Calculated properties

## trigonal Zr10AlPb6Sn in No. 162
PBEsol results
mean atomic volume: 22.0 Å³/atom

## tetragonal SrCaZr2O6 in No. 123
rigid-ion Morse (force field) results
wavenumber of the lowest-lying optical phonon at the Brillouin zone centre (negative if imaginary): -176.2 cm^-1

## rhombohedral Ga2B3N4As in No. 160, (0001)-plane biaxial strain: +1.2%
PBE results
N(E) within ~0.2 eV of EF: 0.127 states/eV per atom

## Pt3TeS2Se3, 2D form, -2% in-plane biaxial strain
LDA results
calculated energy gap: 1.20 eV